InRbO2 (R-3m, no. 166) by DFT-r2SCAN → electron mass (in the ab plane) 0.29 m_e, electron mass (along c) 0.37 m_e
K3ScSb2Se6 (C2/m) by r2SCAN+rVV10 → electron mass (along a) 0.34 m_e, electron mass (along b) 0.35 m_e, electron mass (normal to the ab plane) 13 m_e
MnCu2O4 (I4_1/amd, no. 141) by r2SCAN+U → electron mass (in the ab plane) 1.0 m_e, electron mass (along c) 21 m_e
RhPTe (Pca21) by DFT-r2SCAN → electron mass (along a) 0.97 m_e, electron mass (along b) 1.2 m_e, electron mass (along c) 1.2 m_e
Cu2HgSiS4 (Pmn21) by DFT-r2SCAN → electron mass (along a) 0.19 m_e, electron mass (along c) 0.21 m_e, electron mass (along b) 0.34 m_e
Fe3Ca2O8 (P-1, no. 2) by r2SCAN+U → electron mass (at 16° from c) 1.3 m_e, electron mass (at 3° from a) 5.9 m_e
CsRbMgBr4 (P21/m) by r2SCAN+rVV10 → electron mass (at 12° from [101]) 0.37 m_e, electron mass (across that direction) 0.36 m_e
CrPS4 (C2/m, no. 12) by r2SCAN+rVV10 → electron mass (along c) 0.98 m_e, electron mass (along b) 1.5 m_e, electron mass (normal to the bc plane) 4.7 m_e